{"compound": "bilayer of WSiGeN4 (N-Si-N-W-N-Ge-N from the bottom) with its upper layer shifted 7/12 of the cell's long diagonal from AbBcBbA AbBcBbA stacking", "system": "sites lettered from the bottom, anions in capitals, AbBcBbA BcCaCcB is at 1/3", "method": "r²SCAN+rVV10", "remark": "not checked against measurements", "relative stacking energy (reference: AbBcBbA BcCaCcB) [meV per unit cell]": 4.26, "interlayer separation measured between the facing planes of atoms [Å]": 2.949, "electrostatic potential jump from the vacuum below to the vacuum above [mV]": -1104.3}
{"compound": "bilayer of MoSiGeN4 (N-Ge-N-Mo-N-Si-N from the bottom) on MoSiGeN4 (N-Si-N-Mo-N-Ge-N from the bottom) in AbBcBbA AbBcBbA stacking", "system": "site letters run upward through the stack, cations lowercase and anions uppercase", "method": "HSE06-D3(BJ) on r²SCAN+rVV10 geometries", "remark": "not checked against measurements; sensitive to the layer spacing, which this method didn't relax", "relative stacking energy (reference: AbBcBbA BcCaCcB) [meV per unit cell]": 93.96}